crystal & symmetry & theory & result \\
\hline
BCaO₅Ta & C2/c & DFT (r2SCAN) & volumetric mass density 5.86 g cm⁻³; ΔE vs. competing phases 89 meV per atom; atomization energy per atom 6.85 eV per atom \\
CuLa₂O₆Pt & P2₁/c & DFT (r2SCAN) & volumetric mass density 8.33 g cm⁻³; ΔE vs. competing phases 8 meV per atom; atomization energy per atom 5.71 eV per atom \\
LiMnCrBr6 & R3 & DFT (r2SCAN) & volumetric mass density 4.29 g cm⁻³; ΔE vs. competing phases 66 meV per atom; atomization energy per atom 3.03 eV per atom \\
OsPTi & Pnma & DFT (r2SCAN) & volumetric mass density 10.74 g cm⁻³; ΔE vs. competing phases -57 meV per atom; atomization energy per atom 6.33 eV per atom; density of states at the Fermi energy 0.60 per eV per atom \\